Computed values

Calculations on orthorhombic BaO3 (Aea2, #41) with r²SCAN yield a largest longitudinal e of 0.60 C/m², a largest longitudinal d of 12.5 pC/N, a largest shear d of 20.1 pC/N, a size of hydrostatic d of 7.0 pC/N, a largest longitudinal g of 167 mV m/N and a largest thickness coupling k2 of 7.0 %.
With r²SCAN, we obtain for Lu2(SO4)3 (R-3c) a mean phonon frequency (Lu) of 134 cm-1, a mean phonon frequency (S) of 709 cm-1 and a mean phonon frequency (O) of 502 cm-1.
With HSE06+SOC, we obtain for holes in monoclinic BaCu2SnS4 (C2, #5) a Seebeck coefficient at 600 K (doping 1e+18 per cm³) of 743 μV/K, a Seebeck coefficient at 600 K (doping 1e+19 per cm³) of 545 μV/K, a Seebeck coefficient at 600 K (doping 1e+20 per cm³) of 348 μV/K and a Seebeck coefficient at 600 K (doping 1e+21 per cm³) of 156 μV/K.
With r²SCAN, we obtain for rhombohedral Sr5Al9 (R-3m, #166) a resistivity at 300 K of 41.0 μΩ cm.